First-principles data

Compound  Symmetry  System  Theory  Result
CdAu2GeS4  Pna2_1  -  DFT (r2SCAN)  formation energy -0.35 eV/atom
La2MgGeO6  P2_1/c  temperature: 300  Boltzmann equation in r²SCAN  mean lattice thermal conductivity at 300 K by the Boltzmann equation in r2SCAN 3.61 W/(m K); lattice thermal conductivity in r2SCAN at 300 K in the worst direction 2.79 W/(m K); ratio of the best direction's lattice thermal conductivity to the worst's at 300 K by the Boltzmann equation in r2SCAN 1.47; mean width of the phonons, as a share of their frequency, at 300 K by the Boltzmann equation in r2SCAN 2.67 %; share of the lattice thermal conductivity that is tunnelling between modes at 300 K by the Boltzmann equation in r2SCAN 13.18 %